First-principles data

Task: estimate the DFT-PBEsol result for Nb₂TaC₂ in P4/mbm.
Answer: elastic constant C33 444.0 GPa, elastic constant C44 148.6 GPa, highest zone-centre vibration of the computed cell 551.6 cm⁻¹, energy of mixing from Nb3C2 and Ta3C2 in the P4/mbm structure -6.241 meV/atom, Poisson's ratio (Hill average) 0.276 and longitudinal speed of sound in a polycrystal 6.662 km/s

Q: What does DFT-PBEsol give for ScYSi in P4/nmm?
A: The elastic constant C33 is 184.6 GPa, the elastic constant C44 is 50.18 GPa, the Drude plasma energy (mean over directions) is 2.384 eV, the Drude plasma energy (in the basal plane) is 2.312 eV, the Drude plasma energy (along c) is 2.521 eV and the resistivity times mean free path, ρλ (mean over directions) is 20.20 10⁻¹⁶ Ω m².

Task: estimate the DFT-PBEsol result for Ga₂Pd₂ScY in P3̄m1.
Answer: elastic constant C33 112.4 GPa, elastic constant C44 31.19 GPa, Drude plasma energy (mean over directions) 4.773 eV, Drude plasma energy (in the basal plane) 4.450 eV, Drude plasma energy (along c) 5.362 eV and resistivity times mean free path, ρλ (mean over directions) 12.30 10⁻¹⁶ Ω m²

Q: What does DFT-HSE06 give for TiNbGe in I4/mmm?
A: The elastic constant C33 is 339.4 GPa, the elastic constant C44 is 74.00 GPa, the Poisson's ratio (Hill average) is 0.293, the longitudinal speed of sound in a polycrystal is 6.218 km/s, the transverse speed of sound in a polycrystal is 3.363 km/s and the elastic Debye temperature is 441.5 K.

Q: What does HISS give for AlMnSi in I4mm?
A: The elastic constant C33 is 337.3 GPa, the elastic constant C44 is 236.6 GPa, the Poisson's ratio (Hill average) is 0.173, the longitudinal speed of sound in a polycrystal is 9.091 km/s, the transverse speed of sound in a polycrystal is 5.715 km/s and the elastic Debye temperature is 829.4 K.

Q: What does DFT (LDA) give for Ag₃RbTeSe in P3m1?
A: The elastic constant C33 is 15.01 GPa, the elastic constant C44 is 15.50 GPa, the highest zone-centre vibration of the computed cell is 264.7 cm⁻¹, the Poisson's ratio (Hill average) is 0.259, the longitudinal speed of sound in a polycrystal is 2.385 km/s and the transverse speed of sound in a polycrystal is 1.360 km/s.

Task: estimate the HISS result for CsClF₆ in R3̄m.
Answer: elastic constant C33 16.12 GPa, elastic constant C44 4.55 GPa, Poisson's ratio (Hill average) 0.308, longitudinal speed of sound in a polycrystal 2.177 km/s, transverse speed of sound in a polycrystal 1.146 km/s and elastic Debye temperature 143.2 K

Task: estimate the DFT-PBEsol result for Ti₂TaZrGe₂ in P4mm.
Answer: elastic constant C33 313.4 GPa, elastic constant C44 87.29 GPa and Poisson's ratio (Hill average) 0.298

Task: estimate the DFT-r2SCAN result for Al₅V in P6₃22.
Answer: elastic constant C33 234.0 GPa, elastic constant C44 86.49 GPa, Poisson's ratio (Hill average) 0.233, longitudinal speed of sound in a polycrystal 7.993 km/s, transverse speed of sound in a polycrystal 4.716 km/s and elastic Debye temperature 631.8 K

Q: What does DFT-r2SCAN give for CdLaSi in P6₃/mmc?
A: The elastic constant C33 is 93.25 GPa, the elastic constant C44 is 48.61 GPa, the Poisson's ratio (Hill average) is 0.228, the longitudinal speed of sound in a polycrystal is 4.676 km/s, the transverse speed of sound in a polycrystal is 2.775 km/s and the elastic Debye temperature is 312.4 K.

Task: estimate the DFT-PBEsol result for TaW2N3 in R32.
Answer: elastic constant C33 779.1 GPa, elastic constant C44 163.7 GPa, Drude plasma energy (mean over directions) 6.684 eV, Drude plasma energy (in the basal plane) 6.533 eV, Drude plasma energy (along c) 6.977 eV and resistivity times mean free path, ρλ (mean over directions) 7.143 10⁻¹⁶ Ω m²

Q: What does DFT-PBEsol give for AlPd₂Ba in P6₃/mmc?
A: The elastic constant C33 is 82.28 GPa, the elastic constant C44 is 15.02 GPa, the Poisson's ratio (Hill average) is 0.333, the longitudinal speed of sound in a polycrystal is 3.596 km/s, the transverse speed of sound in a polycrystal is 1.798 km/s and the elastic Debye temperature is 211.1 K.

Task: estimate the DFT-PBEsol result for IrLuF₆ in R3̄.
Answer: elastic constant C33 41.55 GPa, elastic constant C44 30.71 GPa, Poisson's ratio (Hill average) -0.033, longitudinal speed of sound in a polycrystal 2.252 km/s, transverse speed of sound in a polycrystal 1.617 km/s and elastic Debye temperature 208.4 K

Q: What does DFT-PBEsol give for B₃N₂P in I4̄m2?
A: The elastic constant C33 is 567.9 GPa, the elastic constant C44 is 293.6 GPa, the Poisson's ratio (Hill average) is 0.148, the Vickers hardness (empirical estimate) is 38.23 GPa, the longitudinal speed of sound in a polycrystal is 13.56 km/s and the transverse speed of sound in a polycrystal is 8.720 km/s.

Task: estimate the DFT-HSE06 result for CuPdSrGe₂ in I4̄m2.
Answer: elastic constant C33 124.0 GPa, elastic constant C44 40.78 GPa, Poisson's ratio (Hill average) 0.301, longitudinal speed of sound in a polycrystal 4.350 km/s, transverse speed of sound in a polycrystal 2.319 km/s and elastic Debye temperature 287.3 K

Q: What does DFT (LDA) give for zinc cyanamide in R3̄m?
A: The elastic constant C33 is 466.9 GPa, the elastic constant C44 is 6.46 GPa and the Poisson's ratio (Hill average) is 0.395.